With ωB97M-V/C-PCM//B3LYP-D4, we obtain for the Sn–O bond-breaking reaction of the SnO2 model cluster Sn(OH)3-OSn(OH)3 with HO2⁻ (O–O bond retained) in water (3 further explicit waters, etchant at 1 mol/L, a path on which the metal first binds the new group) (remark: this method missed its lab check; the metal has fewer neighbors than in many solids, so may react far more easily than its film; the metal may hold too few waters; ωB97M-V's barriers on metals are below measured ones; forms with a further bridge, which can be much lower, were left out) a largest free energy barrier at 25 °C measured from the reactants or any preceding minimum of 41.8 kJ mol⁻¹ and a log10 of the Eyring rate constant per bond (s⁻¹) at 25 °C and 1 M etchant of 5.5.
With ωB97M-V/C-PCM//B3LYP-D4, we obtain for aqueous peracetic acid oxidation of the Si-Ge bond in a Si(OSiH3)3-GeH3 cluster representing SiGe with a native oxide layer (3 further explicit waters, etchant at 1 mol/L, multistep oxidation) (remark: this method missed its lab check; ωB97M-V's barriers for Ge and SiGe are far above those from measured etch rates) a largest free energy barrier at 25 °C measured from the reactants or any preceding minimum of 100.9 kJ mol⁻¹ and a log10 of the Eyring rate constant per bond (s⁻¹) at 25 °C and 1 M etchant of -4.9.
Calculations on the aqueous cleavage of the Si-O bond of Si(OSiH3)(OH)F-OSiH3 (a cluster model of SiO2) by HF (3 further explicit waters, etchant at 1 mol/L, associative path) with r2SCAN-D4/SMD//B3LYP-D4 (remark: this method missed its lab check) yield a largest free energy barrier at 25 °C measured from the reactants or any preceding minimum of 40.9 kJ mol⁻¹ and a log10 of the Eyring rate constant per bond (s⁻¹) at 25 °C and 1 M etchant of 5.6.
Calculations on HF-mediated Si–Ge bond scission in the SiGe model cluster SiH(OH)2-GeH3 in water (3 further explicit waters, etchant at 1 mol/L, associative path) with ωB97M-V/SMD//B3LYP-D4 (remark: this method missed its lab check; ωB97M-V's barriers for Ge and SiGe are far above those from measured etch rates) yield a largest free energy barrier at 25 °C measured from the reactants or any preceding minimum of 53.5 kJ mol⁻¹, a log10 of the Eyring rate constant per bond (s⁻¹) at 25 °C and 1 M etchant of 3.4 and a per-bond log_10(k_TST/L mol⁻¹ s⁻¹) at 25 °C in the dilute limit of 3.4.
With ωB97M-V/C-PCM//B3LYP-D4, we obtain for the water-induced splitting of the Si–N linkage of Si(NH2)3-NHSiF3 (a molecular model of silicon nitride) in aqueous media (3 further explicit waters, in pure water, an alternative to the lowest path found, associative path) (remark: this method missed its lab check; ωB97M-V's Si-N barriers are far below those from measured etch rates) a largest free energy barrier at 25 °C measured from the reactants or any preceding minimum of 90.1 kJ mol⁻¹.
Calculations on OH⁻-induced Ge–Ge cleavage of GeH(GeH3)(OH)-GeH3 in water (cluster model for Ge) (3 further explicit waters, etchant at 1 mol/L, associative path) with r2SCAN-D4/SMD//B3LYP-D4 (remark: this method missed its lab check; ωB97M-V's barriers for Ge and SiGe are far above those from measured etch rates) yield a largest free energy barrier at 25 °C measured from the reactants or any preceding minimum of 67.8 kJ mol⁻¹ and a log10 of the Eyring rate constant per bond (s⁻¹) at 25 °C and 1 M etchant of 0.9.
With PBE0-D3(BJ)/SMD//B3LYP-D4, we obtain for the aqueous cleavage of the Si-O bond of Si(OH)3-OSiH3 (a cluster model of SiO2) by water (helped by NH4⁺) (3 further explicit waters, etchant at 1 mol/L, associative path) (remark: this method missed its lab check) a largest free energy barrier at 25 °C measured from the reactants or any preceding minimum of 81.7 kJ mol⁻¹ and a log10 of the Eyring rate constant per bond (s⁻¹) at 25 °C and 1 M etchant of -1.5.
Calculations on the aqueous cleavage of the Si-H bond of SiH(SiH3)2-H (a cluster model of silicon) by F⁻ (1 further explicit water, etchant at 1 mol/L, associative path) with ωB97M-V/C-PCM//B3LYP-D4 (remark: this method missed its lab check; with so few waters the separated reactants lie too high, so the etchant seems too reactive) yield a largest free energy barrier at 25 °C measured from the reactants or any preceding minimum of 88.8 kJ mol⁻¹ and a log10 of the Eyring rate constant per bond (s⁻¹) at 25 °C and 1 M etchant of -2.8.
Calculations on the aqueous oxidation of the Si-Si bond of Si(SiH3)2(OH)-SiH3 (a cluster model of silicon) by H2O2 with HCl (3 further explicit waters, etchant at 1 mol/L, its parts already together, an alternative to the lowest path found, one-step oxidation) with r2SCAN-D4/SMD//B3LYP-D4 (remark: this method missed its lab check) yield a largest free energy barrier at 25 °C measured from the reactants or any preceding minimum of 70.0 kJ mol⁻¹.
Calculations on the nucleophilic cleavage by F⁻ of the Si–N bond in the SiH(OH)2-NHSiH3 cluster model of Si3N4 in aqueous media (3 further explicit waters, etchant at 1 mol/L, associative path) with r2SCAN-D4/SMD//B3LYP-D4 (remark: this method missed its lab check; ωB97M-V's Si-N barriers are far below those from measured etch rates) yield a largest free energy barrier at 25 °C measured from the reactants or any preceding minimum of 46.7 kJ mol⁻¹ and a log10 of the Eyring rate constant per bond (s⁻¹) at 25 °C and 1 M etchant of 4.6.
With r2SCAN-D4/SMD//B3LYP-D4, we obtain for the Si etch reaction in which HO2⁻(aq) cleaves the Si-Si bond of the model cluster Si(SiH3)(OH)2-SiH3 and retains its own O-O bond (3 further explicit waters, etchant at 1 mol/L, associative path) (remark: this method missed its lab check) a largest free energy barrier at 25 °C measured from the reactants or any preceding minimum of 37.5 kJ mol⁻¹ and a log10 of the Eyring rate constant per bond (s⁻¹) at 25 °C and 1 M etchant of 6.2.
With PBE0-D3(BJ)/SMD//B3LYP-D4, we obtain for the reaction in which H2O2 in water oxidizes the germanium–silicon bond of the SiGe model cluster GeH(OH)2-SiH3 (3 further explicit waters, etchant at 1 mol/L, an alternative to the lowest path found, multistep oxidation) (remark: this method missed its lab check; rough, as a constrained structure stands in for a saddle; ωB97M-V's barriers for Ge and SiGe are far above those from measured etch rates) a largest free energy barrier at 25 °C measured from the reactants or any preceding minimum of 92.2 kJ mol⁻¹.
Calculations on the aqueous cleavage of the Si-Si bond of SiH(OH)-SiH2 in the ring SiH(OH)(SiH2)3 (a cluster model of amorphous silicon) by HF2⁻ (3 further explicit waters, etchant at 1 mol/L, associative path) with r2SCAN-D4/SMD//B3LYP-D4 (remark: this method missed its lab check) yield a largest free energy barrier at 25 °C measured from the reactants or any preceding minimum of 39.7 kJ mol⁻¹ and a log10 of the Eyring rate constant per bond (s⁻¹) at 25 °C and 1 M etchant of 5.8.
With ωB97M-V/SMD//B3LYP-D4, we obtain for the aqueous cleavage of the Ge-H bond of GeH(GeH3)(OH)-H (a cluster model of germanium) by water (3 further explicit waters, in pure water, direct path with no adduct) (remark: this method missed its lab check; ωB97M-V's barriers for Ge and SiGe are far above those from measured etch rates) a largest free energy barrier at 25 °C measured from the reactants or any preceding minimum of 163.2 kJ mol⁻¹ and a log10 of the per-bond transition state theory rate in s⁻¹ at 25 °C in pure H2O of -15.8.
Calculations on the aqueous cleavage of the Si-O bond of Si(OSiH3)3-OSiH3 (a cluster model of SiO2) by acid hydrolysis with H3O⁺ (3 further explicit waters, etchant at 1 mol/L, an alternative to the lowest path found, associative path) with ωB97M-V/SMD//B3LYP-D4 (remark: this method missed its lab check; probably too high, as the hydronium must stay beside the bond) yield a largest free energy barrier at 25 °C measured from the reactants or any preceding minimum of 100.8 kJ mol⁻¹.
Calculations on NH3-induced cleavage of the Si–H bond in a Si(OSiH3)3-H cluster representing native silicon oxide in water (3 further explicit waters, etchant at 1 mol/L, associative path) with ωB97M-V/SMD//B3LYP-D4 (remark: this method missed its lab check) yield a largest free energy barrier at 25 °C measured from the reactants or any preceding minimum of 133.0 kJ mol⁻¹, a log10 of the Eyring rate constant per bond (s⁻¹) at 25 °C and 1 M etchant of -10.5 and a per-bond log_10(k_TST/L mol⁻¹ s⁻¹) at 25 °C in the dilute limit of -10.5.